We ran r²SCAN molecular dynamics on a recoiling S atom in tungsten(IV) sulfide (WS2) (2H polytype, bonded to 3 W, 150-atom cell at 0 K, at r2SCAN+rVV10's lattice) (remark: not checked against measurements; not every stronger kick left damage) and found that its lowest threshold displacement energy (for any lasting damage, of 12 directions tried) is 8.69 eV and its lowest threshold displacement energy (for a Frenkel pair, not necessarily of the struck atom, of 12 directions tried) is 8.69 eV.